β-silicon nitride (P6_3/m, hexagonal), Ag substituting for Si (Ag_Si), charge -1, spin 1, about Cs symmetry, nucleus: Ag with 4 N at 2.02 to 2.08 Å, part of the defect and with the most spin by DD-PBE0 on HSE06 geometries (remark: transition-metal guests' couplings missed their lab check; the orbital term is left out, and may be large) => anisotropic ¹⁰⁷Ag hyperfine constant b (A∥ = a + 2b) -7.59 MHz
4H-silicon carbide, Ag substituting for Si (Ag_Si), 4H polytype, charge -2, spin 1/2, on the hexagonal site of Si, about C1 symmetry, nucleus: Ag with 4 C at 2.14 to 2.16 Å, part of the defect, 2.15 Å from the atom with the most spin by DD-PBE0 on HSE06 geometries (remark: transition-metal guests' couplings missed their lab check; the orbital term is left out, and may be large) => anisotropic ¹⁰⁷Ag hyperfine constant b (A∥ = a + 2b) -19.7 MHz
wurtzite GaN (P63mc), Ag on Ga's site, charge 0, spin 1, about Cs symmetry, nucleus: Ag with 4 N at 2.13 to 2.18 Å, part of the defect, 2.18 Å from the atom with the most spin by PBEsol on HSE06 geometries (remark: transition-metal guests' couplings missed their lab check; the orbital term is left out, and may be large) => anisotropic ¹⁰⁷Ag hyperfine constant b (A∥ = a + 2b) -5.68 MHz
rutile SnO2 (P42/mnm), Ag on Sn's site, charge 0, spin 1/2, about C2h symmetry, nucleus: Ag with 6 O at 2.02 to 2.17 Å, part of the defect and with the most spin by r2SCAN on HSE06 geometries (remark: transition-metal guests' couplings missed their lab check; the orbital term is left out, and may be large) => anisotropic ¹⁰⁷Ag hyperfine constant b (A∥ = a + 2b) -22.6 MHz